[the study of doping limits (r2SCAN, against HSE06's band edges)] gold(III) phosphate (AuPO4) (space group C2/c): E_C − E_F at the n-type doping limit = -0.55 eV, E_F − E_V at the p-type doping limit = 0.25 eV, lower of the two doping limits, each measured into the gap from its band edge = -0.55 eV
[the study of doping limits (r2SCAN+rVV10, against HSE06's band edges)] CsCuPdSe5 (space group P2_1/m): E_C − E_F at the n-type doping limit = 0.56 eV, E_F − E_V at the p-type doping limit = 0.28 eV
[the study of doping limits (r2SCAN, against HSE06's band edges)] LaAgCdP2 (space group P3m1): E_C − E_F at the n-type doping limit = 0.349 eV, E_F − E_V at the p-type doping limit = 0.21 eV
[the study of doping limits (r2SCAN, against HSE06's band edges)] lanthanum zirconate (La2Zr2O7) (space group Fd-3m): E_C − E_F at the n-type doping limit = 0.83 eV, E_F − E_V at the p-type doping limit = 1.29 eV
[the study of doping limits (r2SCAN+rVV10, against HSE06's band edges)] wurtz-stannite copper zinc silicon sulfide: E_C − E_F at the n-type doping limit = 1.533 eV, E_F − E_V at the p-type doping limit = 0.12 eV
[the study of doping limits (r2SCAN+rVV10, against HSE06's band edges)] Cs3NbCl8 (space group P6_3mc): E_C − E_F at the n-type doping limit = -0.23 eV
[the study of doping limits (r2SCAN+rVV10, against HSE06's band edges)] MgIn2Se4 (space group Fd-3m): E_C − E_F at the n-type doping limit = 0.02 eV, E_F − E_V at the p-type doping limit = 0.99 eV
[the study of doping limits (r2SCAN, against HSE06's band edges)] HgZn4Se5 (space group R3m): E_C − E_F at the n-type doping limit = 0.21 eV, E_F − E_V at the p-type doping limit = -0.37 eV
[the study of doping limits (r2SCAN, against HSE06's band edges)] CsLaZnTe3 (space group Cmcm): E_C − E_F at the n-type doping limit = 0.36 eV, E_F − E_V at the p-type doping limit = 0.01 eV, higher of the two doping limits, each measured into the gap from its band edge = 0.36 eV
[the study of doping limits (r2SCAN+rVV10, against HSE06's band edges)] Ga4SnSb2Te (space group I-42m): E_C − E_F at the n-type doping limit = 0.50 eV, E_F − E_V at the p-type doping limit = 0.08 eV
[the study of doping limits (r2SCAN+rVV10, against HSE06's band edges)] ordered GaSb0.5P0.5 (space group I-42d): E_C − E_F at the n-type doping limit = 0.12 eV
[the study of doping limits (r2SCAN, against HSE06's band edges)] BeZnSn2As4 (space group I-4): E_C − E_F at the n-type doping limit = 0.047 eV, E_F − E_V at the p-type doping limit = -0.27 eV
[the study of doping limits (r2SCAN, against HSE06's band edges)] Cu2GaAlTe4 (space group I-4): E_C − E_F at the n-type doping limit = 0.76 eV, E_F − E_V at the p-type doping limit = -0.32 eV, lower of the two doping limits, each measured into the gap from its band edge = -0.32 eV
[the study of doping limits (r2SCAN, against HSE06's band edges)] FeSi-type osmium monosilicide (space group P2_13): E_C − E_F at the n-type doping limit = 0.36 eV, E_F − E_V at the p-type doping limit = -0.85 eV
[the study of doping limits (r2SCAN, against HSE06's band edges)] Zr3O3N2 (space group Cmcm): E_C − E_F at the n-type doping limit = 1.73 eV
[the study of doping limits (r2SCAN, against HSE06's band edges)] ZnAl2Te4 (space group I-4): E_C − E_F at the n-type doping limit = 0.64 eV, E_F − E_V at the p-type doping limit = 0.53 eV, lower of the two doping limits, each measured into the gap from its band edge = 0.53 eV
[the study of doping limits (r2SCAN, against HSE06's band edges)] wurtzite ZnO (space group P63mc): E_C − E_F at the n-type doping limit = -1.87 eV, E_F − E_V at the p-type doping limit = 0.03 eV
[the study of doping limits (r2SCAN, against HSE06's band edges)] ferroelectric lithium niobate: E_C − E_F at the n-type doping limit = 0.47 eV, E_F − E_V at the p-type doping limit = 2.11 eV
[the study of doping limits (r2SCAN, against HSE06's band edges)] boron carbide (B4C) (space group Cm): E_C − E_F at the n-type doping limit = 2.326 eV, E_F − E_V at the p-type doping limit = -0.58 eV
[the study of doping limits (r2SCAN, against HSE06's band edges)] Na2CdSiO4 (space group I-42m): E_C − E_F at the n-type doping limit = 0.08 eV, E_F − E_V at the p-type doping limit = 1.38 eV
[the study of doping limits (r2SCAN+rVV10, against HSE06's band edges)] wurtzite indium antimonide: E_C − E_F at the n-type doping limit = -0.71 eV, E_F − E_V at the p-type doping limit = -0.77 eV
[the study of doping limits (r2SCAN, against HSE06's band edges)] InGaO3 (space group R-3): E_C − E_F at the n-type doping limit = -1.10 eV, E_F − E_V at the p-type doping limit = 1.36 eV
[the study of doping limits (r2SCAN, against HSE06's band edges)] CuGePS (space group R3m): E_C − E_F at the n-type doping limit = -0.28 eV, E_F − E_V at the p-type doping limit = -0.67 eV
[the study of doping limits (r2SCAN, against HSE06's band edges)] Be2PN3 (space group Cmc2_1): E_C − E_F at the n-type doping limit = 1.63 eV, E_F − E_V at the p-type doping limit = 0.98 eV